{"formula": "LaSc2Si4", "sg": "Immm", "case": "biaxially strained by -1% in the (001) plane", "xc": "SG4", "density of states within about 0.2 eV of the Fermi level [states/eV per atom]": 0.423, "energy relative to the unstrained cell [meV/atom]": 2.925, "mean in-plane stress, positive in tension [GPa]": -2.433}
{"formula": "Ti2FeIr2PdAl2", "sg": "P-4m2", "xc": "PET-OMat-S (machine-learned potential)", "shear modulus (Hill average) [GPa]": 58.61, "Young's modulus (Hill average) [GPa]": 160.0, "elastic constant C11 [GPa]": 289.4, "elastic constant C12 [GPa]": 106.9, "elastic constant C13 [GPa]": 192.5, "elastic constant C33 [GPa]": 220.6}